formula & system & functional & remark & lowest resonant phonon-scattering frequency (sharp or broad, from the scattering phase shifts) [THz] \\
\hline
4H-SiC & chromium in an interstitial position, 4H polytype, charge +1, 1 unpaired electron(s) & r2SCAN + T-matrix & not checked against measurements; the defect's scattering is probably a little low; a charged defect's resonance can depend on the cell's size; leaves out scattering by the defect's spin or reorientation & 9.3 \\